Computed values

According to PET-OMat-S (machine-learned potential), CaZn2Sn2 (space group I4/mmm, No. 139) has a minimum optical phonon frequency ω_min at the Γ point (imaginary modes negative) of -57.28 cm⁻¹.